Compound & Symmetry & Functional & B$_0$ [GPa] \\
\hline
InGa$_3$Te$_2$SeS & Cm & MACE-MPA-0+D3(BJ) (machine-learned potential) & 28 \\
Zn2AlCr3S8 & R-3m & PBE & 87 \\
ordered Sn$_{0.5}$Ge$_{0.25}$Si$_{0.25}$ & P3m1 & PET-OMAD-S (machine-learned potential) & 53 \\
WGeSi & Cmcm & PBE & 195 \\
ordered Ga$_{0.8}$Al$_{0.2}$As & Cm & MACE-MPA-0 (machine-learned potential) & 68 \\
HfSnS$_2$Se$_2$ & Pm & PBE+D3(BJ) & 33 \\
barium zirconium germanide BaZrGe$_2$ & Pmn2$_1$ & MACE-MPA-0 (machine-learned potential) & 60 \\
Mg2CdSnZn4O8 & P1 & SevenNet-l3i5 (machine-learned potential) & 101 \\
MgSiAs$_2$ & P3m1 & PBEsol & 54 \\
Li$_2$SiGeO$_5$ & Cc & rigid-ion Morse (force field) & 66 \\
YLuScAlO$_6$ & R3 & MACE-MPA-0 (machine-learned potential) & 161 \\
iron nickel gallium nitride FeNi$_5$Ga$_2$N$_2$ & I4/mmm & PET-OMat-S (machine-learned potential) & 193 \\
Fe$_3$CoNi$_3$ intermetallic & Imm2 & MACE-MPA-0 (machine-learned potential) & 170 \\
Pb$_5$SSe$_2$Te$_2$ & R3m & MACE-MPA-0 (machine-learned potential) & 42 \\
CoNi$_2$Si$_4$Ge$_2$ & Imm2 & MACE-MPA-0 (machine-learned potential) & 148 \\
NiCuAl2 & P4/mmm & PBE & 139 \\